Simulation summary

AM05 gives orthorhombic HfZrMo2Si2 (Pmn21) (remark: doubtful: it includes the strain energy of another functional's geometry) an energy of mixing from HfMoSi and ZrMoSi in the Pnma structure of 0.511 meV/atom.